crystal; symmetry; case; measured; functional; result
CoSi (cobalt monosilicide); #198; keeping the TcSi lattice; -; DFT (LDA); calculated bandgap 0.00 eV
MoSiAs; P4/nmm; on the lattice of TaSiAs; -; DFT (PBEsol); calculated bandgap 0.00 eV
CuGaS2 (copper gallium sulfide); #166; -; CuGaS2 (chalcopyrite, I-42d): bulk modulus = 94 GPa; DFT (PBEsol); bulk modulus B0 77 GPa
calcite-type ScBO3; R-3c; -; -; DFT (LDA); calculated bandgap 4.29 eV